compound & space group & method & result & experiment \\
\hline
MnNi3Al2 & P-3m1 & r2SCAN & formation energy from the elements -0.55 eV per atom & - \\
tetragonal CsCoF4 & P4/mmm & PBE & total magnetic moment per atom 0.00 μ_B/atom & - \\
tetragonal barium tungstate & - & r2SCAN & ρ 6.33 g/cm³; energy relative to the most stable decomposition products -88 meV/atom; atomization energy per atom 6.42 eV per atom & density 6.4 g/cm³ (tetragonal) \\
cubic CsBaBiThO6 & F-43m & r2SCAN & total magnetic moment per atom 0.00 μ_B/atom & - \\